First-principles data

NaCl-type stannous selenide, starting from the Pmmn structure by rev-vdW-DF2 → Debye temperature ΘD from the average sound velocity 247.2 K [experiment: SnSe (phase not stated): Debye temperature 210 K (80 K)]
IrPt5TaW (Amm2, no. 38) by GGA-PBEsol → Debye temperature ΘD from the average sound velocity 315.5 K
OSe2SiSr (P212121, no. 19) by HSE → Debye temperature ΘD from the average sound velocity 256.7 K
Au2Ti (P6/mmm, no. 191) by r²SCAN → Debye temperature ΘD from the average sound velocity 217.1 K